{"formula": "Ag3Sc2Sb3", "sg": "P4mm", "xc": "r2SCAN+rVV10", "heat of formation [eV atom⁻¹]": -0.54}